Simulation summary

At the r2SCAN ΔSCF on r2SCAN+rVV10 geometries level, a surface Ga atom (bonded to 3 N, and to Cl of the adsorbate; 0.1 Å below the adsorbate-free surface's top heavy atom; Ga-N 1.89 to 1.99 Å, Ga-adsorbate Cl 2.25 Å; one of 2 alike) beside intact adsorbed TaCl5 on bare GaN(10-10) (coverage 1.01 per nm²) (remark: its lab check passed, but had no case like this; partly dissociated, with a bond stretched by over 18%) shows a ΔEB(Ga 2p3/2) relative to the substrate line of 0.94 eV, a Ga 2p3/2 initial-state shift vs. the substrate line of 0.89 eV and a final-state term of ΔEB(Ga 2p3/2) relative to the substrate peak of 0.05 eV.

At the DFT-HSE06 level, calcium and niobium co-doped tetragonal-phase HfO₂ (P42/nmc), at 6.25% and 12.5% of cation sites, respectively (fully relaxed, single Hf₂₆Nb₄Ca₂O₆₄ SQS) (remark: not checked against measurements; the tetragonal cell is distorted, and is tetragonal only on average) shows a calculated band-gap energy (counting any defect levels) of 4.87 eV.